Computed values

CO2 (carbon dioxide) (Pbcn), P = 8 GPa; vdW-DF3-opt2; min. optical phonon freq. at Γ (imag. as negative): -40.34 cm-1